O-covered Pt(111) (0.25 ML, fcc sites, 2×2), surface Pt atom (bonded to 9 Pt, and to C of the adsorbate; 1.0 Å below the adsorbate-free surface's top heavy atom; one of 2 alike) beside the adsorbed product of the step RuCp2 → Ru(C5H5)* + C5H5*, coverage = 0.94/nm2 by PBEsol ΔSCF on r2SCAN+rVV10 geometries (remark: its lab check passed, but had no case like this; the program warned about the relaxation's electronic state; the product may have lower forms) → core-level Pt 4f7/2 binding energy (from the Fermi level, calibrated to one measured line) 71.19 eV, core-level Pt 4f7/2 binding-energy shift (relative to the substrate's own line) 0.13 eV